Calculated properties

When an O atom (bonded to 4 In; 3.40 Å from the defect) at an O vacancy (charge +2; the missing O was bonded to 4 In; nearest metals In at 2.2 Å, In at 2.6 Å, In at 2.7 Å, In at 2.8 Å and In at 3.6 Å) in glassy In₂O₃ is calculated with r²SCAN (remark: such values missed their lab check; a learned potential made the glass; includes a lasting rearrangement of the glass), the NQCC C_Q for ¹⁷O is -2.12 MHz and the EFG asymmetry parameter η is 0.29.

When an O atom (bonded to 2 In and 2 Ga; 2.40 Å from the defect) at an O vacancy holding one H (charge +1; as H on metal; the missing O was bonded to 4 Ga; nearest metals Ga at 1.9 Å, Ga at 2.2 Å, Ga at 2.3 Å, Ga at 2.5 Å and Ga at 3.3 Å) in amorphous In-Ga-O with In:Ga = 1:5 is calculated with HSE06 on r²SCAN geometries (remark: such values missed their lab check; a learned potential made the glass), the NQCC C_Q for ¹⁷O is -3.95 MHz.

When an O atom (bonded to 3 Ga at 1.82 to 1.97 Å) in amorphous mixed oxide of indium, gallium and zinc in the atomic proportions 1:4:1 (sample 8, generated by quenching, no defect introduced) is calculated with HSE06 on r²SCAN geometries (remark: such values missed their lab check; a learned potential made the glass), the NQCC C_Q for ¹⁷O is 4.15 MHz.

We ran LAK on r²SCAN geometries on an O atom (bonded to 2 In and 2 Zn; 3.59 Å from the defect) at an O vacancy (charge +2; the missing O was bonded to 3 Zn; nearest metals Zn at 2.1 Å, Zn at 2.2 Å, Zn at 2.8 Å, Zn at 2.8 Å and Zn at 3.2 Å) in amorphous In-Zn oxide (In:Zn = 1:2) (remark: such values missed their lab check; a learned potential made the glass) and found that its NQCC C_Q for ¹⁷O is -2.27 MHz.